crystal & symmetry & system & theory & formation energy [eV per atom] & experiment \\
\hline
Ga3Se2S & Cmcm & - & r2SCAN+rVV10 & -0.71 & - \\
Cd30Hg4Te & P3 & - & DFT (r2SCAN) & -0.01 & - \\
Ti8C7N & P4332 & - & DFT (r2SCAN) & -1.12 & - \\
V4CrNaO12 & C2/c & - & r2SCAN+U & -2.34 & - \\
AlRu2Si & Fm-3m & - & DFT (r2SCAN) & -0.76 & - \\
ZrYKO4 & P-421m & - & DFT (r2SCAN) & -3.34 & - \\
La2Mn2O3Se2 & I4/mmm & - & hybrid DFT (HSE06) & -2.49 & - \\
BeAgNaSiS4 & I-4 & - & DFT (r2SCAN) & -0.91 & - \\
BaCa7Mn15BeP16 & P3m1 & - & DFT (r2SCAN) & -0.96 & - \\
ordered Sc0.5Al0.5N & P3m1 & - & DFT (r2SCAN) & -1.69 & - \\
PaBaN2 & P63/mmc & - & r2SCAN+rVV10 & -1.55 & - \\
AlCo6Mn5 & Cmmm & - & DFT (r2SCAN) & -0.20 & - \\
Al16Pd7Ti6 & I4mm & - & DFT (r2SCAN) & -0.66 & - \\
BeP2O6 & C2/m & - & r2SCAN+rVV10 & -2.50 & - \\
WBe3N4 & P63mc & - & DFT (r2SCAN) & -0.98 & - \\
Tl3InTiGeO10 & P21/m & - & HSEsol & -1.53 & - \\
W3V2O14 & R-3m & - & r2SCAN+D4 & -2.35 & - \\
K4Ta2Se9 & P-1 & - & DFT (r2SCAN) & -1.08 & - \\
YHfAu6 & P4mm & - & DFT (r2SCAN) & -0.56 & - \\
Bi2Sr9Te6 & P-3m1 & - & r2SCAN+rVV10 & -1.70 & - \\
Nb2GeC MAX phase & P63/mmc & - & DFT (r2SCAN) & -0.60 & - \\
ZnRh2Ge & Fm-3m & - & DFT (r2SCAN) & -0.52 & - \\
AlTi3GeSi4 & Cmc21 & - & DFT (r2SCAN) & -0.52 & - \\
MoVTlO6 & P-1 & - & DFT-PBEsol & -1.97 & - \\
Cr2Ni5O8 & Immm & - & r2SCAN+U & -1.56 & - \\
SbAsSeS2 & P21 & - & r2SCAN+D4 & -0.23 & - \\
KYMnO4 & Pbcm & - & DFT (r2SCAN) & -2.66 & - \\
LaBO3 & C2/c & - & r2SCAN+rVV10 & -3.36 & - \\
ZnCa16Ba7P16 & P3m1 & - & LAK & -1.24 & - \\
geikielite (TiMgO3) & - & - & HSE06+D3 & -3.15 & formation enthalpy = -1572.6 kJ/mol (298.15 K, solution calorimetry) \\
Na2Cd3P2O8F2 & P21/c & without spin polarization & r2SCAN+rVV10 & -2.27 & - \\
K4Ti3Cl10 & P21/c & - & r2SCAN+U & -2.04 & - \\